Simulation summary

Ba2 S3 Y1(10-10) (space group P-3m1), 14.4 Å film / PET-OMAD-S (machine-learned potential) / E_surf 0.68 J m-2
ordered Ga2Se1.5Te1.5 (space group Cm) / PET-OMAD-S (machine-learned potential) (remark: without LO-TO splitting) / highest phonon wavenumber at q = 0 (without LO–TO splitting) 272 cm-1
Hf1 O5 W1 (space group C2/m), neutral interstitial Xe, 28-atom cell, from the pure elements / r²SCAN / formation energy 3.44 eV
Bi2 In5 Te1 (space group Fmm2), neutral Bi-on-Te antisite defect, 32-atom cell, from the pure elements / r²SCAN / formation energy 0.63 eV